DFT-r2SCAN predicts that Sr2Ru2Si2C (C2/m) has a heat of formation of -0.55 eV/atom.